Calculated properties

| Compound | Space group | Case | Functional | Remark | Result |
|---|---|---|---|---|---|
| gas-phase ligand exchange via proton transfer GaF₃ + CH₃CH(CH₃)OH → Ga(CH₃CH(CH₃)O)F₂ + HF | - | - | r²SCAN-D4//ωB97X-D3(BJ) | - | heat of reaction ΔH at 298 K 10.8 kJ/mol |
| hydroxylated β-Ga₂O₃(010) surface with 5.8 terminal and 5.8 bridging OH groups per nm² | - | Mo atom (bonded to 6 F, and to O of the surface) of intact adsorbed MoF6, adsorbed at an areal density of 0.73/nm² | r²SCAN ΔSCF on r²SCAN+rVV10 geometries | not checked against measurements; at best metastable, as a reacted form is lower; a bond of the surface opens; less sure, as electrons probably drifted into a level that the hole pulls down; less sure for a transition metal in a compound | E_B(Mo 3d5/2) − E_B(Mo 3d5/2 of Mo bonded to 6 F in gas-phase MoF₆) -3.71 eV; final-state component ΔE_final of the Mo 3d5/2 shift from Mo bonded to 6 F in MoF₆ gas -2.72 eV |
| bare monoclinic HfO2(001) | - | C atom (bonded to 3 C and Ru) of intact adsorbed Ru(EtCp)2, coverage 0.95 per nm² | PBEsol ΔSCF on r²SCAN+rVV10 geometries | not checked against measurements; the surface is metastable, as it has a lower form; partly dissociated, with a bond stretched by over 18%; a bond of the surface opens | core-level C 1s binding-energy shift (relative to C bonded to 3 C and Ru in gaseous Ru(EtCp)2) 0.62 eV |
| initially bare Pd(111), after adsorbing 1.3 F per nm² | - | reaction HF(g) → F(surface) + 1/2 H2(g), 0.79 nm² cell | r²SCAN+rVV10 | this method missed its lab check; its electronic state is in doubt; r2SCAN+rVV10's magnetism here may be an artefact | ΔE_r averaged over coverage from 0 to this value 0.30 eV |
| α-Al₂O₃ (0001) (hydroxylated, bridging OH: 15.3 nm⁻²) | - | C atom (in a molecule with no bond to the surface; bonded to H, 2 C and Co; one of 5 alike) of intact adsorbed CoCp(CO)2, adsorbed at an areal density of 0.73/nm² | r²SCAN+rVV10 | - | C-H bond distance 1.08 Å; r(C-C) 1.42 Å; C-Co bond distance 2.09 Å; height relative to the topmost heavy atom of the surface before adsorption 5.0 Å |
| the reaction HCHO* → HCO* + H* on Mo(110) precovered with 2.3 (EtCp) per nm² | - | 1.75 nm² cell | harmonic transition-state theory on rev-vdW-DF2 | this method missed its lab check on clean surfaces' barriers; any barrier to entering the layer is left out | log10(reaction probability per collision from the gas) at 300 °C, site blocking by the layer ignored 0.0 |
| Ti | P63/mmc | free-standing 1.39 nm thick (0001) film, 6 atomic layers, 300 K, current along [11-20] | RPBE on rescaled r²SCAN geometries | not checked against measurements; functionals differ widely on its moments | width-normalized ballistic conductance 11.4 G₀/nm; ballistic conductance per unit cross-sectional area 0.629 ×10¹⁵ S/m²; Sharvin conductance per unit area relative to the bulk value 1.01; fraction of bulk conductivity at the same constant scattering time 0.830; majority-spin fraction of the ballistic conductance 51 % |
| gas-phase abstraction Ru(chd)(CO)3 + O → Ru(cyclo[CH2CHCHCHCHCH])(CO)3 + OH | - | chd: 1,3-cyclohexadiene | ωB97M-V//ωB97X-D3(BJ) | this method missed its lab check on activation energies; the saddle lies below the separated products; a far lower saddle may exist | enthalpy barrier at 298 K with respect to the free reactants on the triplet potential energy surface -78.5 kJ/mol |